DFT-r2SCAN gives Al on the Si site adjacent to B on the Si site in quartz (silicon dioxide) (space group #154) (in its lowest form at each charge) (remark: the supercell may bias an open shell's anisotropy; not checked against measurements) a biaxial strain coefficient of the formation energy ((001) plane, tensile strain positive) in charge state -1, Fermi energy at the valence-band maximum of -4 meV/%, a minimum ∂E_form/∂ε over orientations, uniaxial tension along [100] with lateral relaxation, charge state -1, Fermi level at Ev of -33 meV/% and a formation energy change per unit tensile strain under [100] uniaxial stress, highest value over orientations, q = -1, EF at the valence band maximum of 29 meV/%.
DFT-HSE06 predicts that Lu on Hf's site next to Ti on Hf's site in monoclinic HfO2 (space group P21/c) (in its lowest form at each charge) (remark: the supercell may bias an open shell's anisotropy; not checked against measurements) has a biaxial strain coefficient of the formation energy ((001) plane, tensile strain positive) in charge state +1, Fermi energy at the valence-band maximum of -39 meV/% and a slope of defect formation energy vs. tensile strain, uniaxial stress along [100], charge +1, Fermi level at the valence band edge of -19 meV/%.
HSEsol predicts that F on the O site adjacent to Y on the Hf site in zircon-type hafnium orthosilicate (in its lowest form at each charge) (remark: the supercell may bias an open shell's anisotropy; not checked against measurements) has a biaxial strain coefficient of the formation energy ((001) plane, tensile strain positive) in charge state +1, Fermi energy at the valence-band maximum of -197 meV/%, a minimum ∂E_form/∂ε over orientations, uniaxial tension along [100] with lateral relaxation, charge state +1, Fermi level at Ev of -126 meV/% and a formation energy change per unit tensile strain under [100] uniaxial stress, highest value over orientations, q = +1, EF at the valence band maximum of -60 meV/%.
DD-r²SCAN gives Pt on the Sn site in cassiterite (stannic oxide) (in its lowest form at each charge) (remark: the supercell may bias an open shell's anisotropy; not checked against measurements) a biaxial strain coefficient of the formation energy ((001) plane, tensile strain positive) in charge state +1, Fermi energy at the valence-band maximum of 120 meV/% and a slope of defect formation energy vs. tensile strain, uniaxial stress along [100], charge +1, Fermi level at the valence band edge of 24 meV/%.
DFT-HSE06 predicts that Cr on the Ge site in rutile germania (space group #136) (in its lowest form at each charge) (remark: the supercell may bias an open shell's anisotropy; not checked against measurements) has a biaxial strain coefficient of the formation energy ((001) plane, tensile strain positive) in charge state +1, Fermi energy at the valence-band maximum of 5 meV/% and a slope of defect formation energy vs. tensile strain, uniaxial stress along [100], charge +1, Fermi level at the valence band edge of 1 meV/%.